DFT results

Within hybrid DFT (HSE06), BaNi (space group P63/mmc) (remark: doubtful) is found to have a mean Fermi velocity of 4.439 10⁵ m/s.
AgCu (space group Pm-3m) was studied in vdW-DF-cx (remark: doubtful), where its mean Fermi velocity equals 10.71 10⁵ m/s.
InAl (space group Cmcm) was studied in DFT (r2SCAN), where its mean Fermi velocity equals 12.25 10⁵ m/s.
VAg (space group P4/nmm) was studied in hybrid DFT (HSE06) (remark: doubtful), where its mean Fermi velocity equals 4.132 10⁵ m/s.
Zn2SbTe (space group P-6m2) was studied in DFT-PBEsol (remark: doubtful), where its mean Fermi velocity equals 8.857 10⁵ m/s.
CaLaYAg (space group P4mm) was studied in DFT-PBEsol (remark: doubtful), where its mean Fermi velocity equals 2.516 10⁵ m/s.
LaTiNi2 (space group Amm2) was studied in optB86b-vdW, where its mean Fermi velocity equals 2.343 10⁵ m/s.
CaZn2In (space group Fm-3m) was studied in AM05 (remark: doubtful), where its mean Fermi velocity equals 10.28 10⁵ m/s.